Computed values

formula & space group & method & result & measured \\
\hline
indium titanate (In₂TiO₅) & #63 & r2SCAN & rigidity modulus 54.9 GPa; Young's modulus of elasticity 149 GPa; Poisson's ratio ν 0.35; ρ 5.56 g/cm3; hydrostatic bulk modulus 169 GPa; AU 0.90 & In2TiO5 (Pnma): density 6280 kg/m³ \\
BaP₆N₁₂H₄ & #42 & r2SCAN & density of states effective mass for electrons 0.83 m_0; CB effective density of states at 300 K 1.9e+19 cm⁻³; ΔE to next CB 0.15 eV; hole eff. mass 4.3 m_0; effective hole mass for density of states calculations 4.8 m_0; Nv at 300 K 2.7e+20 cm⁻³ & - \\
RuCuGa2 & P4/mmm & r2SCAN & theoretical band-gap energy 0.00 eV & - \\
PrRh₃C (praseodymium rhodium carbide) & #221 & r2SCAN & unscreened free-electron (Drude) plasma energy 2.72 eV; ħω of the lowest plasmon 7.32 eV; fraction of incident sunlight absorbed by an opaque specimen 49 %; T_vis of a 10 nm film 16 %; ⟨ε2^inter⟩ (800–2500 nm) 22 & - \\